Pb2HgSnTeSe3 [Pm], at 6 GPa; HSE06; density of states N(E) averaged over approximately EF ± 0.2 eV 0.104 states/eV per atom
BAl4N2P3 [I-4m2]; LDA; density of states N(E) averaged over approximately EF ± 0.2 eV 0.109 states/eV per atom
TiNb2Mo3 [Cmmm], +1.5% biaxial strain in the (010) plane; r2SCAN; density of states N(E) averaged over approximately EF ± 0.2 eV 1.018 states/eV per atom; strain energy 3.453 meV atom⁻¹; mean in-plane stress (negative in compression) 2.635 GPa
RhPd4Zn5 [P4/mmm], +2% uniaxial strain along [001]; r2SCAN; density of states N(E) averaged over approximately EF ± 0.2 eV 0.300 states/eV per atom; strain energy 2.332 meV atom⁻¹; axial stress under uniaxial loading (tensile positive) 2.502 GPa
SnSe2 [R-3m], +3% [11-20] uniaxial strain, lateral dimensions fixed; rev-vdW-DF2; density of states N(E) averaged over approximately EF ± 0.2 eV 0.169 states/eV per atom; Fermi velocity averaged over the Fermi surface 2.381 10⁵ m/s; strain energy 6.555 meV atom⁻¹; axial stress under uniaxial loading (tensile positive) 2.544 GPa
Fe3CoN4 [P-43m], +1% (001) biaxial strain; OFR2; density of states N(E) averaged over approximately EF ± 0.2 eV 0.481 states/eV per atom; strain energy 1.610 meV atom⁻¹; mean in-plane stress (negative in compression) 2.894 GPa
Nb4CrOsB4 [P4/m]; r2SCAN; density of states N(E) averaged over approximately EF ± 0.2 eV 0.438 states/eV per atom
Cd3Dy [Fm-3m]; LDA (remark: not the ground state; doubtful: the run may have ended in a false, metastable or unconverged electronic or spin state); density of states N(E) averaged over approximately EF ± 0.2 eV 4.286 states/eV per atom; Fermi velocity averaged over the Fermi surface 0.668 10⁵ m/s; DOS spin polarization near EF -94.67 %
A15 V3Ga; WC; density of states N(E) averaged over approximately EF ± 0.2 eV 1.817 states/eV per atom
PbSnSe3 [P4/mbm]; AM05; density of states N(E) averaged over approximately EF ± 0.2 eV 0.320 states/eV per atom
Mo5Cr [C2/m]; PBEsol; density of states N(E) averaged over approximately EF ± 0.2 eV 0.650 states/eV per atom
Ti3TaSn2 [P-3m1]; HSE06; density of states N(E) averaged over approximately EF ± 0.2 eV 0.468 states/eV per atom